Computed values

IrLa₄Zn₃ (space group P4/mmm) by r2SCAN+SOC => density of states within about 0.2 eV of the Fermi level 0.711 states/eV per atom
Zn4HgO5 (space group I4/m) by r²SCAN => density of states within about 0.2 eV of the Fermi level 0.064 states/eV per atom